[DFT-PBEsol] LiCo6P4 (space group P-6m2), Te substituting for P (9-fold site), 25% Te: density of states within about 0.4 eV of the Fermi level = 0.622 states/eV per atom
[DFT-PBE] TaWN2 (space group Imm2), (100) face, thickness t = 4.4 Å: density of states within about 0.2 eV of the Fermi level = 0.881 states/eV per atom
[PBEsol+D3] Mg3ZnCd2Te6 (space group P31m): mean electron mass = 0.11 m_e
[DFT-PBE] NaIn3 (space group Fm-3m) (remark: doubtful: the cell and its end members may not have kept one structure): energy of mixing from Na and In in the Im-3m structure = -96.16 meV/atom
[r²SCAN+rVV10] NbMoN2 (space group P-6m2), neutral antisite molybdenum on the niobium sublattice, 36 atoms per supercell: density of states within about 0.4 eV of the Fermi level = 0.438 states/eV per atom
[DFT-r2SCAN] V5B2Si (space group I4/mcm), Nb substituting for V (14-fold site), 5% Nb: lattice constant a = 5.797 Å, lattice constant c = 10.74 Å, mean distance from the doped site to its 14 nearest neighbours = 2.574 Å, change in volume per atom = 1.702 %
[DFT-PBEsol] wolframite InTaO4 (space group P2/c), neutral tantalum vacancy defect, relative to the pure elements, supercell of 24 atoms (remark: doubtful: it includes the strain energy of another functional's geometry): defect formation energy = 18.1 eV
[DFT-PBE] rock-salt LaSb, (001) face, thickness t = 19.6 Å: surface energy = 0.5 J/m2
[DFT-PBE] Ag2Al3, slab cut parallel to the (001) plane, thickness ≈ 10 Å, indices referred to the ordered cell, In substituted for the outermost Al: mean distance to the nearest neighbour = 2.778 Å, height between the outermost atoms = 9.593 Å, distance from a replaced site to the nearest atom of the rest of the film = 2.990 Å
[WC] Ta3NbO10 (space group P1) (remark: doubtful: it includes the strain energy of another functional's geometry): energy of formation = -3.0 eV/atom
[PBE0@PBE] cotunnite-type CaH2, (010) face, thickness t = 7.1 Å (remark: doubtful: the step to a band edge, which was taken from another method's bands, may not hold here): electron affinity = 0.7 eV
[DFT-PBE] monoclinic Nb6C5, (110) face, thickness t = 13.6 Å: work function = 3.3 eV
[DFT-r2SCAN] ZrO2 (space group Pca21), (010) surface, 10.2 Å film: ionization energy = 7.3 eV
[DFT-PBE] rock-salt SnSe (space group Fm-3m), bismuth on the tin site, 1 of 16 replaced (remark: doubtful): net spin moment of the cell = 0.135 μB, largest spin moment on one atom = 0.024 μB
[DFT-PBEsol] InAlSb2 (space group R3m), neutral antisite aluminum on the indium sublattice, 28 atoms per supercell: mean outward shift of the defect site's first shell of neighbours = -0.118 Å, largest shift of a host atom = 0.122 Å
[DFT-PBEsol] theta-Al2O3 (space group C2/m), (001) surface, 5.5 Å film: electron affinity = 3.6 eV; vs expt.: Al2O3 (amorphous): electron affinity = 3 eV